Calculated properties

bare TiN(100), ordered monolayer of the sulfonic acid C6H6O3S (R-SO3H → RSO3* + ½ H2, R = phenyl), 4.48 molecules per nm², 2 per cell | rev-vdW-DF2 (remark: this kind of calculation missed its lab check; such tilts were far too large) | average inclination of the tails to the substrate normal: 36 degrees
dissociative electron attachment to gas-phase MnBr(CO)3 producing MnBr(CO)2⁻ and CO | CCSD(T)//ωB97X-D3(BJ) (remark: not checked against measurements; some of this molecule's thresholds have a large triples correction; a ground state's spin is unsure) | thermochemical threshold Eth(0 K): -0.54 eV
the gas-phase protolysis Ru(CH2CHCH2)2(cod) + HCOOH → Ru(CH2CHCH2)(HCOO)(cod) + CH3CHCH2, cod: 1,5-cyclooctadiene | r2SCAN-D4//ωB97X-D3(BJ) (remark: the same calculation in ωB97M-V missed its lab check on transition metals' reaction enthalpies) | enthalpy of reaction at 298 K: -35.6 kJ/mol
regular As–As bond with 2 extra F near the interface of As-terminated In0.5Ga0.5As(001) capped by Al2O3, 1.2 Å into In0.5Ga0.5As from its As-terminated (001) underside, which forms interface 2 with Al2O3 | HISS (remark: one site in one model; a lower state of another sort isn't counted; includes a wider rearrangement of the stack; not checked against measurements) | binding energy of 2 F relative to free atoms (positive = bound), in charge state 0 before and after: 9.14 eV | Eb relative to 2 isolated F atoms (Eb > 0 if bound), EF at the valence band maximum of In0.5Ga0.5As: 9.14 eV